Simulation summary

vdW-DF-cx predicts that the (010) surface plane of platinum dibismuthide (PtBi2) (space group Pnnm) (10.2 Å film) (remark: doubtful: it includes the strain energy of another functional's geometry) has a surface energy of 0.94 J/m2.